Calculated properties

crystal & symmetry & case & theory & remark & result \\
\hline
4H-SiC & P63mc & Cl-for-C substitution adjacent to a C vacancy defect, 4H polytype, charge +2, C1 symmetry, atom: the defect's Cl, with 4 Si as neighbours & HSE06 at r2SCAN's lattice & - & largest wavenumber from the one-atom partial Hessian (rest of the lattice frozen) 305 cm^-1 \\
α-cristobalite SiO2(101) with 4.9 single silanols per nm² & - & band of the free O-H stretch of hydrogen-bonded OH2 bonded to Mg (one mode per cell) at the reacting site before the step Mg-O-H* + HfCl4 → Mg-O-HfCl3* + HCl (earlier: MgCp2 binds at O-H and loses Cp as CpH, then H2O replaces the grafted group's Cp with OH, releasing CpH), 1.6 nm² cell & rev-vdW-DF2 & such values missed their lab check in r2SCAN+rVV10; other bonds also changed, which the equation doesn't show & harmonic frequency ω 3709 cm^-1 \\
tungsten at the coincidence-lattice interface of copper (111) with the nitrogen-terminated (0001) face of WC-type TaN & - & substituting on the most compressed Cu site, one solute atom per 0.66 nm², matched at 4:3 surface cells, rotated by 30°, TaN strained by -0.6% and -0.6% & r2SCAN meta-GGA & not checked against measurements; an idealized interface, with no sites tried inside the TaN; the two sides sheared, so it depends on the coverage & segregation energy relative to a substitutional site in bulk Cu (negative = favorable segregation) 0.21 eV \\
β-Si3N4 & P63/m & O on N's site next to a vacancy of N, on the N site with 3 Si neighbours at a mean 1.73 Å and the N site with 3 Si neighbours at a mean 1.74 Å, net spin 0 μB at charge +2 and 1 μB at charge +1, in a metastable form at charge +2 & HSE06 hybrid DFT & one charge is never the lowest (negative U); the pair isn't bound at some charges; such values missed their lab check & emission bandwidth at 0 K for electron capture by a center of charge +2 0.56 eV \\